{"formula": "cubic RhPSe", "sg": "#198", "case": "(110) facet, film thickness 8.2 Å", "xc": "AM05", "electron affinity [eV]": 4.37}
{"formula": "chalcopyrite ZnSnN2", "sg": "#122", "case": "(110) facet, film thickness 6.7 Å", "xc": "AM05", "electron affinity [eV]": 4.46}
{"formula": "Cd2ZnSe3", "case": "(110)-oriented slab, ~8 Å thick ({21-30} of the parent hexagonal lattice), outermost Se replaced by S", "xc": "r²SCAN", "electron affinity [eV]": 3.95}
{"formula": "FeWO4Cl", "sg": "P4/nmm", "case": "sheet, 2 layers", "xc": "vdW-DF-cx", "remark": "not the ground state", "electron affinity [eV]": 6.62}
{"formula": "LiCN4H2O", "case": "B_{C} in a sheet, 1 out of 4", "xc": "r2SCAN+D4", "electron affinity [eV]": 4.29}
{"formula": "Cu2SnSSe2", "sg": "Cmc21", "case": "(110) surface, 11.8 Å film", "xc": "HSE06", "electron affinity [eV]": 4.73}
{"formula": "tetragonal K2NaNbO4", "sg": "#82", "case": "(100) facet, film thickness 11.4 Å", "xc": "HSE12s", "electron affinity [eV]": 1.30}
{"formula": "orthorhombic Ba2ZnBi2", "sg": "#36", "case": "(100) facet, film thickness 4.9 Å", "xc": "HSE06", "electron affinity [eV]": 1.59}
{"formula": "orthorhombic ZrSnS2Se2", "sg": "#31", "case": "two-dimensional structure, 2 monolayers", "xc": "HISS", "remark": "doubtful", "electron affinity [eV]": 6.12}
{"formula": "monoclinic CaPb2Br6", "sg": "#12", "case": "two-dimensional structure, 1-layer", "xc": "sX-LDA", "electron affinity [eV]": 3.99}
{"formula": "monoclinic InHBr", "sg": "#12", "case": "(010) facet, film thickness 13.1 Å", "xc": "optB88-vdW", "electron affinity [eV]": 3.41}
{"formula": "TiGa2F8", "sg": "C2/m", "case": "(010) surface, 3.4 Å film", "xc": "r²SCAN", "electron affinity [eV]": 5.46}